Computed values

Task: estimate the PBE0@PBE result for the Va_O (q = 0) defect (next to 2 Hf) in HfZrO4 (No. 115) (24-atom cell).
Answer: calculated widest gap in the density of states around EF 3.662 eV and calculated E_LUMO − E_HOMO 2.896 eV

Task: estimate the GGA-PBE result for cubic Y2O3.
Answer: lattice parameter a 10.63 Å
Experiment gives it a = 10.607 Å (cubic).

Task: estimate the r2SCAN+D3(BJ)-ATM result for the (0001) surface of corundum V2O3 (R-3c) (4.7 Å film) (remark: doubtful: it includes the strain energy of another functional's geometry).
Answer: surface energy γ 1.77 J m⁻²

Task: estimate the r²SCAN result for a neutral Al vacancy (next to 6 Al, 4 Cu and 1 Ni) in CoNiCu2Al6 (P3m1) (30-atom cell).
Answer: electronic density of states near the Fermi level (within about 0.4 eV) 0.309 states/eV per atom